Measurements on unstrained WS2 (layer-type, P63/mmc) find a band gap of 1.35 eV. When WS$_{2}$ (tungsten disulfide) in #194 (under biaxial strain of -1% in the (0001) plane) is calculated with GW (G₀W₀@PBE), the calculated band gap is 1.28 eV. We ran DFT (PBEsol) on Ge5 N8 Si1 in #216 (uniaxial strain ∥ [111]: +4.5%, transverse dimensions constant) and found that its energy relative to the unstrained cell is 31.71 meV/atom and its uniaxial stress, positive in tension is 22.52 GPa. When Al3 As2 Ga2 P3 in #160 (uniaxial strain ∥ [0001]: +2.25%, transverse dimensions constant) is calculated with DFT (PBE), the energy relative to the unstrained cell is 4.929 meV/atom and the uniaxial stress, positive in tension is 3.232 GPa. When Co2 Rh1 Ru1 in #65 (under biaxial strain of +0.8% in the (001) plane) is calculated with r2SCAN+rVV10, the density of states within about 0.2 eV of the Fermi level is 1.004 states/eV per atom, the mean Fermi velocity is 3.369 10⁵ m/s, the spin polarisation near the Fermi level is -19.76 % and the largest spin moment on one atom is 2.089 μB. We ran SevenNet-l3i5 (machine-learned potential) on Pb2ZrTiO6 in P4/mmm (started as Pmmm) and found that its energy relative to the P4/mmm structure is 0.00 meV/atom. When rock-salt yttrium monoselenide in #225 (under biaxial strain of -2.4% in the (001) plane) is calculated with DFT (PBEsol) (remark: without LO-TO splitting), the highest zone-center phonon frequency is 245 cm-1. When ZnGeN$_{2}$ (zinc germanium nitride) in #187 is calculated with r2SCAN+rVV10, the density of states within about 0.2 eV of the Fermi level is 0.335 states/eV per atom and the mean Fermi velocity is 3.369 10⁵ m/s. We ran TPSS on Li2TaNbO6 in R-3 (remark: doubtful: it includes the strain energy of another functional's geometry) and found that its formation energy is -2.57 eV/atom. We ran r2SCAN meta-GGA on Al3 Sn3 Zr2 in #115 and found that its density of states within about 0.2 eV of the Fermi level is 0.483 states/eV per atom. We ran RPBE on TaNbC2 in P-6 (at 5 GPa) and found that its density of states within about 0.4 eV of the Fermi level is 0.526 states/eV per atom. When C3 Mo1 Nb1 Ta1 in #156 is calculated with vdW-DF, the density of states within about 0.2 eV of the Fermi level is 0.485 states/eV per atom. We ran PW91 on beta1-PdZn (-1% [100] uniaxial strain) (remark: without LO-TO splitting) and found that its highest zone-center phonon frequency is 181 cm-1. When Ga1 In1 O6 Sc2 in #187 is calculated with SevenNet-0 (machine-learned potential) (remark: without LO-TO splitting), the highest zone-center phonon frequency is 678 cm-1. Experimentally, Ir (Fm-3m) has a shear modulus of 210 GPa (fcc, 298 K, annealed), a Young's modulus of 517 GPa (fcc, 293 K, static), a C11 of 580 GPa (single crystal, 300 K), a C12 of 242 GPa (fcc, 298 K) and a C44 of 256 GPa (single crystal, 300 K). We ran GFN1-xTB (tight binding) on face-centered cubic iridium and found that its shear modulus (Hill average) is 108.5 GPa, its Young's modulus (Hill average) is 277.8 GPa, its elastic constant C11 is 348.1 GPa, its elastic constant C12 is 142.0 GPa and its elastic constant C44 is 112.2 GPa. When Cl6 Cs1 K1 Sn1 in #216 is calculated with MS2, the volume is 30.3 Å³/atom. We ran rVV10 on Al3B3N4Sb2 in P3m1 (remark: doubtful: it includes the strain energy of another functional's geometry) and found that its formation energy is 0.05 eV/atom.